Simulation summary

According to PBEsol on rescaled r²SCAN geometries, the bound H–vacancy pair, with the vacancy on the Ti site, in Ti3SiC2 (titanium silicocarbide) [No. 194] (the lowest of the inequivalent Ti sites, H next to 3 Ti, one Si atom moved from its own site to a site of Ti) (remark: not checked against measurements; the lone vacancy reconstructs, with one Si atom moved from its own site to a site of Ti) has a binding energy E_b between the vacancy and the H interstitial (zero-point vibrations omitted, positive if binding is favourable) of 1.18 eV and a H–vacancy binding energy (relative to interstitial H, positive for attraction, with r2SCAN ZPE correction) of 1.11 eV.
At the HSE06 on r²SCAN geometries level, a Ga atom (bonded to 4 O; 3.90 Å from the defect) at an O vacancy holding two H (charge +2; as one H on metal and a hydroxyl; the missing O was bonded to 2 Ga and 2 Zn; nearest metals Ga at 1.9 Å, Zn at 1.9 Å, Ga at 2.4 Å, Zn at 2.5 Å and Zn at 3.3 Å) in amorphous Ga-Zn mixed oxide with a molar Ga-to-Zn ratio of 2:1 (remark: such values missed their lab check; a learned potential made the glass) shows a ⁷¹Ga quadrupolar coupling constant C_Q of 24.8 MHz.
At the HSE06 hybrid DFT level, an N vacancy near the interface of SiO2 on Si3N4 (model 2) (4.9 Å into the amorphous Si3N4 from interface 2, at a site bonded to 3 Si) (remark: one site in one model; the carrier is trapped on other atoms nearby; its rebonding leaves an atom further out short of a bond; not converged with the cell's size; this method missed its lab check) shows a Hubbard U of the defect level, U_eff, with q = +1 as the middle charge state of 1.76 eV.
According to HSE06 on r²SCAN geometries, an O atom (bonded to 2 Ga and 1 Zn; 3.77 Å from the defect) at an O vacancy (charge 0; the missing O was bonded to 1 Ga and 3 Zn; nearest metals Zn at 1.4 Å, Ga at 1.6 Å, Zn at 2.4 Å, Zn at 2.6 Å and Zn at 3.3 Å) in amorphous InGaZnO_x (In/Ga/Zn molar ratio 1/3/6) (remark: such values missed their lab check; a learned potential made the glass; includes a lasting rearrangement of the glass) has a nuclear quadrupole coupling constant C_Q of ¹⁷O of 5.15 MHz.
According to r²SCAN molecular dynamics, the recoil ejection of Ga from the surface of clean (110) surface of GaAs (kick 25° from the outward normal at a random open azimuth to the Ga atom, which has 3 Ga-As bonds to the surface and lies 0.66 Å below the highest atom, 1.35 nm² cell at 0 K) (remark: not checked against measurements; it probably has to squeeze past another atom; from the kinematics of one elastic head-on hit from behind, so not a sputtering threshold) has a minimum He projectile energy E_min for the threshold recoil of 31.2 eV, a minimum Ne projectile energy E_min for the threshold recoil of 9.19 eV, a minimum Ar projectile energy E_min for the threshold recoil of 6.91 eV, a minimum Kr projectile energy E_min for the threshold recoil of 6.46 eV, a minimum Xe projectile energy E_min for the threshold recoil of 7.07 eV and a critical electron-beam energy for recoil ejection of 174 keV.
At the TASK level, the Si_Ga substitutional defect near the Si3N4/GaN interface, polar-face model (0.8 Å into the GaN from interface 1, the Ga face, (0001), of GaN against Si3N4) (remark: one site in one model; shallow levels aren't counted) shows a stable charge state q for E_F anywhere in the GaN band gap of 1 e.
According to PBEsol ΔSCF on r²SCAN+rVV10 geometries, a C atom (bonded to 3 H and C; one of 4 alike) of intact adsorbed SiH3(NiPr2) on hydroxylated monoclinic ZrO2(-111), with 4.5 bridging OH per nm² (coverage 0.75 per nm²) (remark: not checked against measurements; a bond of the surface opens) has a C 1s binding energy shift relative to C bonded to 3 H and C in gas-phase SiH3(NiPr2) of -1.30 eV.
At the PBEsol on r²SCAN geometries level, the Cd_i defect in Nb4N3 [No. 139] (remark: not checked against measurements) shows a solution energy of Cd relative to bulk Cd of 6.76 eV.
According to TASK on r²SCAN+rVV10 geometries, a ferroelectric Pca2_1 ZrO2(001) film sandwiched between W(110) electrodes under short-circuit conditions (8 cation planes thick, bcc W strained to fit the film, abrupt single-domain model, polarization counted from cubic fluorite, with 1/2 O removed and 1/2 N added for each outermost cation at its top interface, polarized toward the top interface) (remark: not checked against measurements) has a through-thickness electric field in the film (positive along P, negative against it) of -1.2 MV/cm.
At the r²SCAN+rVV10 level, the ligand transfer F* + TiCl4 → Cl* + TiFCl3, which hands Cl to a top Ga atom (originally bonded to 3 F and 2 O; already with 2 Cl in place of as many F) on fluorinated (010)-oriented beta-phase Ga2O3, fluorine areal density 11.6×10¹⁴ cm⁻² (1.37 nm² cell) (remark: this method missed its lab check on barriers; no saddle was found; the ligand ends on another atom; the surface is metastable, as it has a lower form) shows an activation energy from the adsorbed state of 0.86 eV.
According to HSE06 hybrid DFT, Zn on Ti's site in tetragonal SrTiO3 [I4/mcm] (charge -1, spin 1/2, about C1 symmetry, nucleus: O with 2 Ti at 1.89 to 2.08 Å and 3 Sr at 2.70 to 2.79 Å, 5.1 Å from the atom with the most spin) (remark: this charge is never the stable one; some of the distortion may be the host's own) has a ¹⁷O isotropic hyperfine coupling constant of -5.79 MHz, an anisotropic ¹⁷O hyperfine coupling constant b (A∥ = a + 2b) of -6.19 MHz, a N↑ − N↓ in the atom's Voronoi cell of 0.036 electrons, an integrated s spin density inside the atomic PAW sphere of 0.001 electrons and a PAW-sphere p spin population of the atom of 0.033 electrons.
According to rev-vdW-DF2, the reaction Ta(Cp)* → Ta(cyclo[CCHCHCHCH])* + H* on Si-terminated TaSi2(10-12) precovered with 11.8 Si per nm² (1.53 nm² cell) (remark: this method missed its lab check on clean surfaces' barriers) has an activation barrier relative to the adsorbed reactant of 2.13 eV, a reverse activation barrier from the separately adsorbed products of 1.85 eV and a change in transition-state energy from the clean surface, with both energies relative to the gas of -0.05 eV.
At the HSE06 on r²SCAN geometries level, Cl substituting for C at the Si-core basal-plane 90° Shockley partial in SiC (silicon carbide) [No. 186] (4H polytype, Burgers vector 1/3⟨1-100⟩, line along ⟨11-20⟩, glide plane (0001), core structure: glide set, with the single-period reconstruction, one defect per 12.3 Å of line) (remark: the same calculation in r2SCAN missed its lab check in Si; an electronic state is unsure) shows a defect–dislocation binding energy at midgap E_F, q = +1 at the core and q = +3 in the bulk, positive for attraction of 1.70 eV, a defect–dislocation binding energy for q = +3, positive for attraction of 1.40 eV and a defect–dislocation binding energy for q = +1, positive for attraction of 2.63 eV.
According to ωB97M-V/SMD//B3LYP-D4, cleavage of the Si–C bond in Si(OH)3-CH3, a molecular model of low-k organosilicate glass, by the HF2⁻ ion in water (no further explicit waters, etchant at 1 mol/L, associative path) (remark: this method missed its lab check; B3LYP-D4 and ωB97M-V disagree, so the saddle may be misplaced; with so few waters the barrier may be far off) has an effective activation Gibbs energy at 25 °C (maximum rise above the lowest preceding minimum, reactants included) of 141.3 kJ/mol, a log10 of the reaction rate per bond in 1/s from the Eyring equation at 25 °C with 1 M etchant of -12.0 and a common logarithm of the per-bond second-order rate constant k_2 in L mol⁻¹ s⁻¹ (Eyring theory, 25 °C, infinite dilution) of -11.0.
According to HISS, V_O–N complex near the a-HfO2/a-SiO2 interface (1.2 Å into the amorphous HfO2 from interface 1) (remark: one site in one model; a nearby site is lower; a lower state of another sort isn't counted; a lower structure may be missing; includes a wider rearrangement of the stack; not checked against measurements) has a dissociation energy for release of a free N atom, defect charge q = +2 in both initial and final states of 2.66 eV.
At the binary-encounter-Bethe (BEB) theory on G0W0 levels//ωB97X-D3(BJ) level, gaseous ZnCp2 (name: bis(cyclopentadienyl)zinc) (remark: not checked against measurements) shows a total ionization cross section at an incident electron energy of 8 eV of 0.0357 Å², a total ionization cross section at an incident electron energy of 10 eV of 1.10 Å², a total ionization cross section at an incident electron energy of 12 eV of 2.52 Å², a total ionization cross section at an incident electron energy of 15 eV of 5.45 Å², a total ionization cross section at an incident electron energy of 20 eV of 10.8 Å² and a total ionization cross section at an incident electron energy of 30 eV of 18.7 Å².